DFT results

With HISS, we obtain for H at an interstitial site near the interface between the MoS2 monolayer and its amorphous SiO2 overlayer (depth 0.4 Å in 1L-MoS2 (from interface 1), 1 O neighbours at q = +1, 1 S neighbours at q = -1) (remark: one site in one model; shallow levels aren't counted; its depth differs with its charge) a stable charge with the Fermi level at the VBM of monolayer MoS2 of 1 e and a stable charge with the Fermi level at the CBM of monolayer MoS2 of -1 e.